Simulation summary

We ran r2SCAN on Ti5MnRh6 [P2/m] and found that its nearest-neighbour Ti–Rh distance is 2.62 Å and its nearest-neighbour Mn–Rh distance is 2.69 Å.
We ran r2SCAN+U on MnV(PO4)2 [P21/m] and found that its nearest-neighbour P–O distance is 1.49 Å, its nearest-neighbour V–O distance is 1.80 Å and its nearest-neighbour Mn–O distance is 2.03 Å.
When TlYCu$_2$F$_8$ [I422, No. 97] is calculated with r2SCAN, the nearest-neighbour Cu–F distance is 1.89 Å, the nearest-neighbour Y–F distance is 2.28 Å and the nearest-neighbour Tl–F distance is 2.76 Å.
When Tl$_2$CdNiF$_6$ [Fm$\bar{3}$m, No. 225] is calculated with r2SCAN+U, the nearest-neighbour Ni–F distance is 2.02 Å, the nearest-neighbour Cd–F distance is 2.22 Å and the nearest-neighbour Tl–F distance is 3.00 Å.
We ran r2SCAN+U on Mg$_2$MnF$_6$ [P4$_2$/mnm, No. 136] and found that its nearest-neighbour Mg–F distance is 1.99 Å and its nearest-neighbour Mn–F distance is 2.09 Å.
When Ca$_2$AlTaO$_6$ [C2/m, No. 12] is calculated with r2SCAN, the nearest-neighbour Al–O distance is 1.90 Å, the nearest-neighbour Ta–O distance is 1.98 Å and the nearest-neighbour Ca–O distance is 2.34 Å.
When C12H9BrClN3O3 [Cc] is calculated with r2SCAN+rVV10, the nearest-neighbour C–H distance is 1.08 Å, the nearest-neighbour C–O distance is 1.21 Å, the nearest-neighbour O–N distance is 1.24 Å, the nearest-neighbour C–N distance is 1.31 Å, the first-neighbor distance r(C–C) is 1.38 Å and the nearest-neighbour C–Cl distance is 1.73 Å.
When C$_6$H$_6$AgBF$_4$N$_4$ [Pc, No. 7] is calculated with r2SCAN+rVV10, the nearest-neighbour N–H distance is 1.01 Å, the nearest-neighbour C–H distance is 1.08 Å, the nearest-neighbour C–N distance is 1.33 Å, the nearest-neighbour B–F distance is 1.39 Å, the first-neighbor distance r(C–C) is 1.39 Å and the nearest-neighbour Ag–N distance is 2.11 Å.
We ran r2SCAN+rVV10 on SrPb$_2$CdCl$_8$ [P2/m, No. 10] and found that its nearest-neighbour Cd–Cl distance is 2.64 Å, its nearest-neighbour Sr–Cl distance is 2.86 Å and its nearest-neighbour Pb–Cl distance is 2.88 Å.
We ran r2SCAN+rVV10 on KAgHfSe$_2$S [P2$_1$/m, No. 11] and found that its nearest-neighbour Hf–S distance is 2.50 Å, its nearest-neighbour Ag–Se distance is 2.57 Å, its nearest-neighbour Hf–Se distance is 2.70 Å and its nearest-neighbour K–Se distance is 3.27 Å.
When Hf$_6$TaSn [Pm$\bar{3}$, No. 200] is calculated with r2SCAN, the first-neighbor distance r(Hf–Hf) is 2.72 Å, the nearest-neighbour Hf–Ta distance is 3.10 Å and the nearest-neighbour Hf–Sn distance is 3.12 Å.
When Mg$_8$AgIn$_2$ [P4/mmm, No. 123] is calculated with r2SCAN, the nearest-neighbour Mg–Ag distance is 2.78 Å, the nearest-neighbour Mg–In distance is 3.12 Å and the first-neighbor distance r(Mg–Mg) is 3.12 Å.
We ran r2SCAN+U on Ba$_2$CuMgNi$_2$F$_{14}$ [P$\bar{1}$, No. 2] and found that its nearest-neighbour Ni–F distance is 1.75 Å, its nearest-neighbour Cu–F distance is 1.89 Å, its nearest-neighbour Mg–F distance is 2.00 Å and its nearest-neighbour Ba–F distance is 2.60 Å.
We ran r2SCAN on Ti3Nb2Co2 [C2/m] and found that its nearest-neighbour Ti–Co distance is 2.41 Å and its nearest-neighbour Nb–Co distance is 2.61 Å.
We ran r2SCAN on Ba$_2$Zn$_5$Ga$_3$ [P$\bar{4}$m2, No. 115] and found that its first-neighbor distance r(Zn–Zn) is 2.59 Å, its first-neighbor distance r(Ga–Ga) is 2.67 Å, its nearest-neighbour Zn–Ga distance is 2.67 Å and its nearest-neighbour Ba–Ga distance is 3.43 Å.
When TlInF$_6$ [P$\bar{3}$1c, No. 163] is calculated with r2SCAN, the nearest-neighbour In–F distance is 2.08 Å and the nearest-neighbour Tl–F distance is 2.17 Å.
When RhV$_3$Te$_8$ [C2/m, No. 12] is calculated with r2SCAN+rVV10, the nearest-neighbour V–Te distance is 2.60 Å and the nearest-neighbour Rh–Te distance is 2.66 Å.
When Pu$_2$Pt$_3$Si$_5$ [Ibam, No. 72] is calculated with r2SCAN, the nearest-neighbour Pt–Si distance is 2.40 Å and the nearest-neighbour Pu–Si distance is 3.00 Å.
We ran r2SCAN on Rb$_4$CaF$_6$ [R$\bar{3}$c, No. 167] and found that its nearest-neighbour Ca–F distance is 2.25 Å and its nearest-neighbour Rb–F distance is 2.74 Å.
When full-Heusler Ni$_2$MnSn is calculated with r2SCAN, the nearest-neighbour Ni–Mn distance is 2.61 Å and the nearest-neighbour Ni–Sn distance is 2.61 Å.
We ran r2SCAN on chromium gallium carbide [R3m, No. 160] and found that its nearest-neighbour Cr–C distance is 2.00 Å and its nearest-neighbour Cr–Ga distance is 2.66 Å.
We ran r2SCAN+rVV10 on Tl$_3$In$_2$Br$_6$ [C2/m, No. 12] and found that its nearest-neighbour In–Br distance is 2.84 Å and its nearest-neighbour Tl–Br distance is 3.12 Å.
When Ag$_2$PtI$_5$ [Cm, No. 8] is calculated with r2SCAN+rVV10, the nearest-neighbour Pt–I distance is 2.66 Å and the nearest-neighbour Ag–I distance is 2.88 Å.
We ran r2SCAN on V$_4$WMn$_5$ [P4/mmm, No. 123] and found that its nearest-neighbour V–Mn distance is 2.55 Å and its nearest-neighbour W–Mn distance is 2.64 Å.